Calculated properties

Crystal & Space group & Case & Method & Remark & Result \\
\hline
Co$_{14}$IrNi & P4/mmm, #123 & neutral Co vacancy (V$_{Co}$) (site 5 of 5), 32-atom cell & DFT-PBEsol & - & density of states within about 0.4 eV of the Fermi level 1.241 states/eV per atom; spin polarisation near the Fermi level -49.67 %; net spin moment of the cell 46.15 μB; largest spin moment on one atom 1.819 μB \\
BiNa$_2$SbTe$_4$ & P2/m, #10 & Ti atom occupying a Sb lattice site (Ti$_{Sb}$), 1 in 4 & rMS-RPBEl & - & net spin moment of the cell 1 μB; largest spin moment on one atom 0.938 μB \\
BiHSrZn & P3m1, #156 & - & DFT-r2SCAN & - & lattice constant a 4.526 Å; lattice constant c 5.082 Å \\
Cu$_2$O$_3$ & Fdd2, #43 & (010) slab, 5.9 Å film & HLE16 & - & electron affinity 8.39 eV \\
AuCu5Sn4 & P1 & neutral Cu interstitial, 30-atom cell, from the pure elements & r²SCAN+SOC & doubtful: it includes the strain energy of another functional's geometry & formation energy 0.07 eV \\
CdGeN$_2$ & - & (010)-oriented film, about 14 Å thick (on the ordered crystal's own axes), with Mg for the outermost Cd & HISS & - & ionization potential 6.73 eV \\
Co$_2$Fe$_3$Ni$_5$ & P3m1, #156 & - & optB88-vdW & doubtful: it includes the strain energy of another functional's geometry & formation energy 0.04 eV per atom \\
AlC$_2$Hf$_4$Se & P$\bar{6}$m2, #187 & (11$\bar{2}$0) slab, 5.0 Å film & r²SCAN+SOC & - & calculated band gap 0.00 eV \\
Bi$_2$MgTe$_4$ & - & Sn atom occupying a Bi lattice site (Sn$_{Bi}$) in a sheet, 1 in 8 & DFT-HSE06 & doubtful: it includes the strain energy of another functional's geometry & substitution energy 0.43 eV \\
Se$_2$Si & P$\bar{4}$m2, #115 & 2D sheet, 1 layer & r²SCAN+D3(BJ) & - & cleavage energy 0.28 J/m² \\
Al$_6$Cu$_3$Ru & P3m1, #156 & - & DFT-HSE06 & - & density of states within about 0.4 eV of the Fermi level 0.180 states/eV per atom \\
tetragonal HfO$_3$Sr & I4/mcm, #140 & - & DFT-HSE06 & - & volume 13.6 Å³ per atom \\
BaGaZn & P6$_3$/mmc, #194 & - & HSE12s & - & density of states within about 0.4 eV of the Fermi level 0.719 states/eV per atom \\
AgPd2AuO4 & P2/m & S substituting for O (3-fold site), 1 in 12 & r²SCAN+D3(BJ)-ATM & - & calculated gap between filled and empty levels 0.069 eV \\
CdMgTe$_4$Zn$_2$ & Pm, #6 & neutral Zn vacancy (V$_{Zn}$) (site 1 of 2), 32-atom cell & DD-r²SCANH & - & calculated widest gap near the Fermi level 1.862 eV; largest spin moment on one atom 0.180 μB \\
Si$_4$TiW & C2/m, #12 & - & DFT-PBEsol & - & formation energy -0.33 eV per atom \\
Al$_3$NbRh$_2$ & - & (110)-oriented film, about 8 Å thick (on the ordered crystal's own axes), with Ag for the outermost Al & AM05 & - & work function 4.46 eV \\
Ba$_6$Ga$_5$N & R$\bar{3}$c, #167 & - & DFT-HSE06 & - & density of states within about 0.4 eV of the Fermi level 0.415 states/eV per atom \\
Ge$_3$La$_4$ & I$\bar{4}$3d, #220 & neutral La vacancy (V$_{La}$), 28-atom cell & rSCAN & doubtful & density of states within about 0.4 eV of the Fermi level 0.644 states/eV per atom \\
PtRh$_3$ & I4/mmm, #139 & - & vdW-DF-C09 & - & density of states within about 0.2 eV of the Fermi level 1.511 states/eV per atom; mean Fermi velocity 4.163 10⁵ m/s \\
TiMo3S5Se3 & Cm & - & r²SCAN+D3(BJ) & - & lattice constant a 25.42 Å; lattice constant b 3.248 Å; lattice constant c 5.667 Å \\
CdS$_3$Zn$_2$ & R3m, #160 & Hg atom occupying a Zn lattice site (Hg$_{Zn}$) (site 1 of 2), 1 in 8 & DFT-PBEsol & - & substitution energy 1.28 eV \\
hexagonal BaFeO$_3$ & - & neutral Ba vacancy (V$_{Ba}$) (site 2 of 2), 30-atom cell & MVS & - & density of states within about 0.4 eV of the Fermi level 0.129 states/eV per atom; spin polarisation near the Fermi level -25.92 %; net spin moment of the cell 22 μB; largest spin moment on one atom 3.881 μB \\
Al3GaSe2S2Te2 & P1 & - & DFT-r2SCAN & doubtful: two programs disagree under PBEsol & volume 27.3 Å³ per atom \\
Ga$_2$Ge$_4$La$_3$ & - & (001)-oriented film, about 8 Å thick (on the ordered crystal's own axes), with Sn for the outermost Ga & optB88-vdW & - & work function 3.91 eV \\
BaGaGeH & P3m1, #156 & - & HISS+SOC & - & calculated smallest direct gap 1.009 eV \\
BiLaO$_4$ & C2/c, #15 & (001) slab, 4.1 Å film & DFT (LDA) & - & electron affinity 4.94 eV \\
Sr3Ag2In9 & C2/m & neutral H interstitial, 28-atom cell & DFT-PBEsol & - & density of states within about 0.4 eV of the Fermi level 0.293 states/eV per atom \\
LaSb & P4/mmm & (110) surface, 8.8 Å film & DFT-r2SCAN & - & work function 3.41 eV \\
N$_2$Sc$_2$Zr & R$\bar{3}$m, #166 & (11$\bar{2}$0) slab, 9.6 Å film & DFT-PBEsol & - & density of states within about 0.2 eV of the Fermi level 0.609 states/eV per atom \\
As$_3$GaIn$_3$N & P1, #1 & Si atom occupying a Ga lattice site (Si$_{Ga}$), 1 in 4 & r²SCAN-L & - & density of states within about 0.4 eV of the Fermi level 0.105 states/eV per atom \\
C$_7$Nb$_2$Ta$_4$V & R3m, #160 & Si atom occupying a C lattice site (Si$_{C}$) (site 6 of 7), 4.76% Si & GAM & - & density of states within about 0.4 eV of the Fermi level 0.385 states/eV per atom \\